Q: What does PBEsol+DMFT give for IrRuO4 (P21/c, no. 14) (1 + 1 superlattice)?
A: The largest lasting moment of a d shell in the paramagnet is 0.418 μB, the largest instantaneous moment of a d shell is 1.594 μB and the mass enhancement of the quasiparticles is 1.249.

Task: estimate the r2SCAN result for TaWCo8Cu2 (P-4m2) (1 + 1 superlattice) (remark: doubtful: a missing or small moment may come from starting with too little spin, or none).
Answer: volume 11.4 Å³ per atom

Task: estimate the MS-B86bl result for Ag4SiGeS2Te4 (Cm, no. 8) (1 + 1 superlattice) (remark: doubtful: the gap is so narrow that the bands may be inverted).
Answer: hole mass (harmonic mean over directions) 0.723 m_e

Q: What does AM05 give for Hf2Ta2WRu (P4/mmm, no. 123) (1 + 1 superlattice) (remark: doubtful: it includes the strain energy of another functional's geometry)?
A: The formation energy is -0.24 eV per atom.

Q: What does HSE06 give for Mg4PdPtCu6 (R-3m, no. 166) (1 + 1 superlattice)?
A: The calculated band gap is 0.00 eV.

Task: estimate the PBEsol result for ScNi4Zn (F-43m).
Answer: calculated band gap 0.00 eV

Q: What does PBEsol give for B2AsP (P-4m2, no. 115) (1 + 1 superlattice)?
A: The hole mass (harmonic mean over directions) is 0.251 m_e and the median energy of the optical transitions is 5.694 eV.

Q: What does PET-OMat-S (machine-learned potential) give for CrWNi6 (P4/mmm) (1 + 1 superlattice)?
A: The volume is 11.6 Å³ per atom.

Task: estimate the r2SCAN result for CePtSi (I41md, no. 109).
Answer: volume 20.7 Å³ per atom

Q: What does PBEsol+DMFT give for CoNi (P4/nmm, no. 129) (2 + 2 superlattice)?
A: The largest lasting moment of a d shell in the paramagnet is 0.848 μB, the largest instantaneous moment of a d shell is 1.629 μB and the mass enhancement of the quasiparticles is 2.235.

Q: What does r2SCAN+rVV10 give for Pt2Cu3Au3 (P2/m, no. 10) (1 + 1 superlattice)?
A: The density of states within about 0.4 eV of the Fermi level is 0.347 states/eV per atom.

Q: What does MACE-MPA-0 (machine-learned potential) give for Sc4CuAuZnAl (R3m, no. 160) (1 + 1 superlattice)?
A: The formation energy is -0.46 eV per atom.